Calculated properties

Compound, Symmetry, System, Theory, Result
Be2 P4 Si1 Sn1, "P-4m2, #115", "temperature: 300, grain: 20", Boltzmann equation in r²SCAN, "average lattice thermal conductivity at 300 K from the Boltzmann transport equation with r2SCAN 53.18 W/m-K; smallest principal value of the lattice thermal conductivity tensor at 300 K from the Boltzmann transport equation with r²SCAN 23.61 W/m-K; κ_ph anisotropy ratio (max/min, 300 K, r2SCAN-BTE) 2.88; mean ratio of phonon line width to phonon frequency at 300 K (DFT-BTE, r2SCAN) 0.30 %; coherence fraction κ_C/(κ_P + κ_C) at 300 K from r2SCAN BTE calculations 0.13 %; direction-averaged κ_L (r2SCAN, 300 K, 20 nm grains) 8.98 W/m-K"
Cs2 Mo3 Te6 W3, "P-6, #174", temperature: 300, r²SCAN+rVV10, "c-axis phonon thermal conductivity κ_ph at T = 300 K (Boltzmann transport equation, r²SCAN meta-GGA) 5.16 W/m-K"
In1 Li3 P2, "Cmce, #64", -, ensemble Monte Carlo (on r²SCAN's valleys corrected by HSE06), "relative decrease in electron velocity between the peak-velocity field and twice that field 17 %; electron v_d,max 1.27 10⁷ cm/s; field required for 90% of maximum electron velocity 78 kV/cm; electron drift mobility in the field direction from Monte Carlo simulation 300 cm2/V·s; average electron energy at 100 kV/cm 0.117 eV; average electron velocity over the first 50 nm at 100 kV/cm 1.23 10⁷ cm/s"
Au1 Rb1 Zn1, "P-3m1, #164", -, DFT-LDA, modulus of rigidity 10 GPa; modulus of elasticity 26 GPa
B4 N1 Sc1 Zr2, "R3m, #160", spin-orbit: if heavy, r2SCAN meta-GGA, "r2SCAN electron-phonon resistivity at 300 K in the lowest-resistivity direction, including any SOC correction 11.09 uOhm cm; resistivity anisotropy ρ_max/ρ_min (r2SCAN, with any spin-orbit correction) 1.14; phonon contribution to the resistivity at 77 K from Ziman's formula with the r2SCAN functional and any spin-orbit coupling (SOC) correction 0.45 uOhm cm; phonon-limited TCR at 300 K (r2SCAN, including any SOC correction) 0.527 % per K; Drude transport lifetime τ_tr at T = 300 K 34.1 fs; r2SCAN plasma frequency 3.52 eV"
Al1 Ga1 N4 Si1 Zn1 (102), "I-4, #82", -, r2SCAN meta-GGA, E_surf 2.36 J/m2
Bi3 Na1 Se4, "Pm-3m, #221", -, "r²SCAN+rVV10, for the best-conducting or the mean polarisation", lowest plasmon energy for the most conductive or the average polarisation 1.75 eV
Ni4 O7 Si1, "P63, #173", -, r²SCAN+U, ρ_calc 5.25 g/cm³; formation energy ΔE_cp relative to the most competing phases 39 meV atom⁻¹